First-principles data

We ran optB88-vdW//rev-vdW-DF2 on the SiClF adsorbate on a Si/Ti-terminated (131) slab of C54-type TiSi2 (bulk axes a < b < c) (remark: the same calculation in rev-vdW-DF2 missed its lab check; some starts fell apart, so it may be short-lived) and found that its energy of formation from HF(g), SiH4(g), HCl(g) and H2(g) is -3.56 eV.